| Crystal | Space group | Case | Functional | Remark | Result | experiment |
|---|---|---|---|---|---|---|
| ordered Mg0.75Zn0.25S | P-43m, no. 215 | - | r2SCAN+rVV10 | - | formation enthalpy -1.46 eV/atom | - |
| Al2WO6 | Pbcn | - | DFT-r2SCAN | - | mass per unit volume 6.49 g/cm³; energy relative to competing phases 22 meV/atom; atomisation energy per atom 6.42 eV/atom | - |
| Zr3AlN | Pm-3m, no. 221 | - | r2SCAN+rVV10 | - | mass per unit volume 5.94 g/cm³; atomisation energy per atom 6.28 eV/atom; Fermi-level density of states 0.654 per eV per atom | - |
| Li5Ni3Sn2O10 | P1, no. 1 | - | DFT-HSE06 | - | magnetic moment per atom 0.00 Bohr magnetons per atom | - |
| YPdAl | Pnma | - | DFT-r2SCAN | - | shear elastic modulus 33 GPa; Young's modulus E 89 GPa | - |
| Ag2HgSnTe3S | Cm, no. 8 | - | r2SCAN+rVV10 | - | shear elastic modulus 13 GPa; Young's modulus E 34 GPa | - |
| PmAg2Cd | Fm-3m, no. 225 | - | DFT-r2SCAN | 4f moments left out | magnetic moment per atom 0.00 Bohr magnetons per atom | - |
| V3B2 | P4/mbm, no. 127 | - | DFT-PBEsol | - | formation enthalpy -0.78 eV/atom | formation enthalpy -72.6 kcal/mol (298 K) |
| CdAl2GeN4 | I-42m, no. 121 | start: r²SCAN | G0W0 from r2SCAN | - | smallest direct quasiparticle gap from G0W0 on top of r2SCAN 3.74 eV; r2SCAN-based G0W0 direct–fundamental gap difference 0.04 eV | - |
| Y4Pt3Si | Pmm2 | - | DFT-r2SCAN | - | formation enthalpy -1.22 eV/atom | - |
| Y2Zn5Si | P2_1/m, no. 11 | - | r2SCAN+rVV10 | - | magnetic moment per atom 0.00 Bohr magnetons per atom | - |
| SrMg5Ge2 | Immm, no. 71 | - | DFT (LDA) | - | volume 22.2 Å^3/atom | - |
| MnNi7 | Fm-3m, no. 225 | H in an interstitial position | DFT-r2SCAN | - | E_b of one added H atom -0.10 eV; change in cell volume induced by one extra hydrogen atom 2.1 Å3 | - |
| (012)-oriented ScHf3Si4 surface | Pm, no. 6 | - | RPBE | - | H adsorption energy (RPBE) -0.137 eV; CO adsorption energy using the revised PBE functional of Hammer, Hansen and Nørskov -1.03 eV; DFT-RPBE adsorption energy of atomic hydrogen minus that of CO 0.89 eV | - |
| (123)-oriented Ni5Pt6Ge surface | Immm, no. 71 | slab: large | RPBE | - | C adsorption energy (RPBE) 2.13 eV | - |
| CaHg7Zn24Se32 | Cm, no. 8 | - | HSEsol | - | calculated band-gap energy 1.71 eV | - |